Calculated properties

Crystal & Symmetry & System & Method & Result \\
\hline
GaSc$_{3}$N$_{4}$ & Imm2 & - & PET-MAD-S 1.6 (machine-learned potential) & E$_{f}$ -1.65 eV per atom \\
BaNiPdP4 & I-4m2 & -1% uniaxial strain along [100] & r2SCAN meta-GGA & lattice constant c 5.893 Å; ρ$_{calc}$ 5.404 g/cm³; mean nearest-neighbour (NN) spacing 2.392 Å; shortest Ba nearest-neighbour distance 3.268 Å; distance from barium to the furthest atom in its first coordination sphere 3.784 Å; mean transverse normal strain 0.536 % \\